Calculated properties

r2SCAN meta-GGA run on Nb6CS7 [P1], close pair finished: d_min(C–C) = 3.175 Å